{"formula": "corundum (Al2O3)", "case": "vacancy on the oxygen sublattice next to carbon at the aluminum position, net spin 0 μB at charge +3 and 1 μB at charge +2, in a metastable form at charge +3", "xc": "HISS", "remark": "one charge is never the lowest (negative U)", "mass-weighted displacement ΔQ between the charge states (+3/+2) [amu^½ Å]": 1.82, "largest displacement of an atom between the charge states (+3/+2) [Å]": 0.27}